First-principles data

crystal	space group	case	theory	energy relative to the unstrained cell [meV/atom]	mean in-plane stress, positive in tension [GPa]
Bi2Te3	No. 166	under biaxial strain of -2.25% in the (0001) plane, other dimensions fixed	GFN1-xTB (tight binding)	14.40	-3.660